With DFT-PBE, we obtain for tetragonal scandium indium aluminum nitride ScIn<sub>2</sub>AlN<sub>4</sub> [P4mm] (uniaxial strain ∥ [110]: +2.4%) a calculated band gap of 0.5 eV.

Calculations on BaH2GeO4 [I-42d] (at 6 GPa) with DFT-r2SCAN yield a calculated band gap of 5.2 eV.

With DFT-PBE, we obtain for hexagonal La2 S1 Se2 [P-6m2] ((10-10) biaxial strain, ε = -1%) a calculated minimum direct energy gap of 1.571 eV.

Calculations on monoclinic scandium aluminum nitride Sc<sub>5</sub>AlN<sub>6</sub> [C2/m] (uniaxial strain ∥ [100]: +1.5%) with DFT-PBEsol yield a mean atomic volume of 11 A^3/atom.

With DFT-r2SCAN, we obtain for tetragonal Ru-In compound RuIn<sub>3</sub> [P4<sub>2</sub>/mnm] (uniaxial strain ∥ [001]: +3%) an electron band mass of 0.77 mₑ.

Calculations on orthorhombic C2 Ge2 Si3 Ta1 [Cmm2] with AM05 (remark: doubtful: it includes the strain energy of another functional's geometry) yield a ΔE<sub>f</sub> of 0.3 eV per atom.

Calculations on cubic Ga3 N4 Sb1 [P-43m] with DFT-PBEsol (remark: doubtful: the cell is unstable against strain in DFT) yield a single-crystal elastic constant C11 of 201.0 GPa, a single-crystal elastic constant C12 of 118.8 GPa and a single-crystal elastic constant C44 of -78.21 GPa.

With PET-OMAD-S (machine-learned potential), we obtain for a 2D form of molybdenum disulfide (lattice fixed to that of MoSe<sub>2</sub>) a lowest zone-centre optic mode frequency (negative when imaginary) of 253.9 cm-1.

With PBEsol+D3, we obtain for a 2D form of antimony oxysulfide an electron affinity (EA) of 3.5 eV.

Calculations on CrB-type CuZr (uniaxial strain ∥ [001]: +1%) with MEAM (force field) (remark: doubtful: it relaxed to a cell whose proportions differ from the given one's by over 8%) yield an E<sub>strain</sub> of 0.424 meV per atom and a uniaxial stress (tension positive) of 0.781 GPa.

Calculations on orthorhombic zirconium manganese silicide ZrMnSi [Pnma] (magnetic moments reversed on every other (010) plane) with DFT-PBEsol yield a calculated band gap of 0.0 eV.

Calculations on orthorhombic B2 C6 K1 [Amm2] (uniaxial strain ∥ [010]: +1%) with DFT-PBE yield a maximum first-shell B–neighbour separation r<sub>max</sub> of 1.539 angstrom and a strain averaged over the two transverse directions of -0.147 %.

With DFT-PBE, we obtain for orthorhombic copper indium nitride Cu<sub>2</sub>InN [Cmcm] a crystallographic density D<sub>x</sub> of 6.018 g cm⁻³, an avg. NN distance r<sub>NN</sub> of 2.093 angstrom, a cell parameter a of 3.684 angstrom, a b-axis length of 20.98 angstrom, a length of lattice vector c of 3.655 angstrom and a Cu-site bond length averaged over the 2 nearest neighbours of 1.883 angstrom.

Calculations on ruthenarsenite (ruthenium arsenide) with DFT-r2SCAN yield a mean atomic volume of 15 A^3/atom.

With DFT-PBE, we obtain for trigonal tin dioxide [P3<sub>1</sub>21] a cell parameter a of 5.460 angstrom, a length of lattice vector c of 6.383 angstrom, a crystallographic density D<sub>x</sub> of 4.556 g cm⁻³ and an avg. NN distance r<sub>NN</sub> of 1.971 angstrom. In experiments on SnO2 (phase not stated), the density is 6950 kg/m³ (tetragonal).

Calculations on Pd3Ag3Sn2 [Pmm2] (+1% biaxial strain in the (001) plane) with DFT-PBE yield a density of electronic states g(E) within roughly 0.2 eV on either side of the Fermi level of 0.393 states/eV per atom and a half-trace of the in-plane stress tensor (compression negative) of 1.120 GPa.